Task: estimate the r²SCAN+U result for Sr6YMn(BO3)6 (P-1) (remark: without scattering by spins).
Answer: lattice thermal conductivity along a at 300 K by the Boltzmann equation in r2SCAN+U 1.95 W/(m K), lattice thermal conductivity along b at 300 K by the Boltzmann equation in r2SCAN+U 1.91 W/(m K), lattice thermal conductivity along c at 300 K by the Boltzmann equation in r2SCAN+U 1.84 W/(m K), lattice thermal conductivity in its best direction at 300 K by the Boltzmann equation in r2SCAN+U 2.06 W/(m K) and mean lattice thermal conductivity with one isotope of each element at 300 K by the Boltzmann equation in r2SCAN+U 1.94 W/(m K)

Q: What does Boltzmann equation in r²SCAN+rVV10 give for La₂SeS₂ (P3̄m1)?
A: The share of the lattice thermal conductivity that is tunnelling between modes at 300 K by the Boltzmann equation in r2SCAN is 2.00 %, the ratio of the best direction's lattice thermal conductivity to the worst's at 300 K by the Boltzmann equation in r2SCAN is 1.16, the lattice thermal conductivity in its worst direction at 300 K by the Boltzmann equation in r2SCAN is 3.21 W/(m K), the mean width of the phonons, as a share of their frequency, at 300 K by the Boltzmann equation in r2SCAN is 1.90 % and the mean lattice thermal conductivity in r2SCAN with dispersion forces at 300 K is 3.39 W/(m K).

Task: estimate the hybrid DFT (HSE06) result for Ba₄Ga₂O₇ (P2₁/c).
Answer: calculated least direct gap 5.07 eV and calculated band gap with spin-orbit coupling 5.04 eV

Task: estimate the DFT (r2SCAN) result for SmNi₂As₂ (P4/nmm).
Answer: volume 16.2 Å³/atom

Q: What does DFT (r2SCAN) give for Zn₄O(AsO₄)₂ (P2₁/c)?
A: The electronic permittivity by r2SCAN is 3.51.

Task: estimate the DFT (r2SCAN) result for Nb₂Sb₄O₁₁ (P1̄).
Answer: density 5.56 g/cm³, energy above competing phases 42 meV/atom and cohesive energy 5.19 eV/atom

Q: What does AMSET without the carriers' screening of phonons (r²SCAN's bands fitted to HSE06's, with spin-orbit coupling) give for zinc-blende beryllium polonide?
A: The share of polar phonons in the pure crystal's scattering of holes at 600 K is 78 %, the ratio of the best axis's peak power factor with holes at 600 K by AMSET to the worst axis's at that doping is 1.0, the peak power factor with holes at 600 K by AMSET along the best axis is 25.4 μW/(cm K²), the conductivity with 10¹⁹ holes per cm³ at 600 K by AMSET is 197 S/cm and the mobility with 10¹⁹ holes per cm³ at 600 K by AMSET is 123 cm²/(V s).

Q: What does Boltzmann equation in the hybrid HSE06, with Al's mass set to 115.6 give for Cu2Al2SeS3 (C2) (temperature: 300, mass of: Al, mass: 115.6)?
A: The mean lattice thermal conductivity at 300 K by the Boltzmann equation in HSE06, with one element's mass changed is 8.53 W/(m K), the lattice thermal conductivity in its best direction at 300 K by the Boltzmann equation in HSE06, with one element's mass changed is 9.48 W/(m K), the lattice thermal conductivity in its worst direction at 300 K by the Boltzmann equation in HSE06, with one element's mass changed is 7.86 W/(m K), the ratio of the best direction's lattice thermal conductivity to the worst's at 300 K by the Boltzmann equation in HSE06, with one element's mass changed is 1.21, the mean lattice thermal conductivity with one isotope of each element at 300 K by the Boltzmann equation in HSE06, with one element's mass changed is 8.57 W/(m K) and the mean width of the phonons, as a share of their frequency, at 300 K by the Boltzmann equation in HSE06, with one element's mass changed is 2.48 %.

Task: estimate the rev-vdW-DF2 result for ZrGeTe₄ (Cmc2₁).
Answer: density 6.30 g/cm³ and energy above competing phases -5 meV/atom

Q: What does r²SCAN+rVV10 give for BiSbTe₃ (R3m)?
A: The lattice thermal conductivity along a at 300 K by the Boltzmann equation in r2SCAN is 1.85 W/(m K), the lattice thermal conductivity along b at 300 K by the Boltzmann equation in r2SCAN is 1.85 W/(m K), the lattice thermal conductivity along c at 300 K by the Boltzmann equation in r2SCAN is 0.62 W/(m K), the free path beyond which half of the heat is carried at 300 K by the Boltzmann equation in r2SCAN is 21.0 nm, the mean lattice thermal conductivity with one isotope of each element at 300 K by the Boltzmann equation in r2SCAN is 1.45 W/(m K) and the share of the heat-carrying phonons' scattering that is by four-phonon collisions at 300 K by the Boltzmann equation in r2SCAN is 8.2 %.
As measured, BiSbTe3 (R-3m) has a thermal conductivity of 0.6 W/(m K) (single crystal, in the basal plane, 298 K, lattice part, p-type) and a thermal conductivity of 1 W/(m K) (lattice part, p-type).

Task: estimate the Boltzmann equation in r²SCAN+U, with As's mass set to 52 result for Cu₅O₂(AsO₄)₂ (P1̄) (temperature: 300, mass of: As, mass: 52.0) (remark: without scattering by spins).
Answer: mean lattice thermal conductivity at 300 K by the Boltzmann equation in r2SCAN+U, with one element's mass changed 2.86 W/(m K), lattice thermal conductivity in its best direction at 300 K by the Boltzmann equation in r2SCAN+U, with one element's mass changed 4.36 W/(m K), lattice thermal conductivity in its worst direction at 300 K by the Boltzmann equation in r2SCAN+U, with one element's mass changed 1.50 W/(m K), ratio of the best direction's lattice thermal conductivity to the worst's at 300 K by the Boltzmann equation in r2SCAN+U, with one element's mass changed 2.90, mean lattice thermal conductivity with one isotope of each element at 300 K by the Boltzmann equation in r2SCAN+U, with one element's mass changed 2.87 W/(m K) and lattice thermal conductivity along a at 300 K by the Boltzmann equation in r2SCAN+U, with one element's mass changed 3.65 W/(m K)

Task: estimate the r²SCAN+rVV10 result for ordered GeSe₀.₅S₀.₅ (Pmc2₁).
Answer: magnetic moment 0.00 μB/atom

Task: estimate the DFT (r2SCAN) result for MgZn3S4 (P3m1).
Answer: volume 20.3 Å³/atom

Task: estimate the DFT (r2SCAN) result for ScNb4C4 (I4/m).
Answer: resistivity at 300 K of a square wire 8 nm wide in r2SCAN, with any correction for spin-orbit coupling 15.8 μΩ cm, Drude lifetime of the electrons at 300 K in r2SCAN, with any correction for spin-orbit coupling 21.4 fs, phonon-limited resistivity at 77 K by Ziman's formula in r2SCAN, with any correction for spin-orbit coupling 1.16 μΩ cm, plasma energy in r2SCAN, with any correction for spin-orbit coupling 3.92 eV, rise of the phonon-limited resistivity with temperature at 300 K in r2SCAN, with any correction for spin-orbit coupling 0.456 % per K and ratio of the highest to the lowest resistivity by direction 2.37

Task: estimate the DFT (r2SCAN) result for YAu₂ (I4/mmm).
Answer: density 12.81 g/cm³, energy above competing phases -68 meV/atom, cohesive energy 4.56 eV/atom and states at Fermi level 0.35 per eV per atom

Task: estimate the DD-r²SCANH result for Al2CS (P-3m1).
Answer: excess of the least direct gap over the band gap by DD-r2SCANH 0.67 eV

Task: estimate the r²SCAN's bands with HSE06's correction to the gap (with spin-orbit coupling) result for MgHgSeS (P3m1) (temperature: 900, carriers: holes, doping: 19).
Answer: calculated band gap with spin-orbit coupling 1.48 eV

Task: estimate the HSE06+D3 result for GeAs₄S₇ (P3̄m1).
Answer: volume 19.2 Å³/atom

Task: estimate the r²SCAN+U result for Ni₂Mn₃O₈ (Pmn2₁).
Answer: magnetic moment 0.38 μB/atom

Task: estimate the r²SCAN+U with the gap of HSE06, with independent particles result for RbFeTi₃O₈ (Cm).
Answer: film's extinction coefficient k at 365 nm 0.00 and film's refractive index n at 365 nm 2.50

Task: estimate the DFT (r2SCAN) result for a (114)-oriented Ta₃W surface (Immm).
Answer: work function 4.18 eV

Task: estimate the DFT (r2SCAN) result for SrIn₂As₂ (R3̄m) (temperature: 300) (remark: without scattering by electrons).
Answer: lattice thermal conductivity in its best direction at 300 K by the Boltzmann equation in r2SCAN 6.07 W/(m K), mean lattice thermal conductivity with one isotope of each element at 300 K by the Boltzmann equation in r2SCAN 5.80 W/(m K), lattice thermal conductivity along a at 300 K by the Boltzmann equation in r2SCAN 6.07 W/(m K), lattice thermal conductivity along b at 300 K by the Boltzmann equation in r2SCAN 6.07 W/(m K) and lattice thermal conductivity along c at 300 K by the Boltzmann equation in r2SCAN 5.21 W/(m K)

Task: estimate the DFT (r2SCAN) result for a (100)-oriented Ra₂Ge surface (Pnma).
Answer: work function 1.99 eV

Q: What does r²SCAN+rVV10, from the optical spectrum give for Ti₃Mo₁₃ (C2/m)?
A: The plasma energy of the free electrons is 5.19 eV.